First-principles data

Within MS1, Cu7Si [Fm-3m, cubic] is found to have a DOS near EF (about ±0.4 eV) of 0.283 states/eV per atom. Hf3AlN [Cmcm, orthorhombic] was studied in MS-PBEl, where its DOS near EF (about ±0.4 eV) equals 0.492 states/eV per atom. A neutral C interstitial in Rh4Zn2SnSi [P4/mmm] (32-atom cell) was studied in SCAN+rVV10, where its DOS near EF (about ±0.4 eV) equals 0.294 states/eV per atom. Within r²SCAN+SOC, substitutional Ca on the Sr site in Sr6TaO8 [Fm-3m, cubic] (1/12 substitution) is found to have a DOS near EF (about ±0.4 eV) of 0.281 states/eV per atom.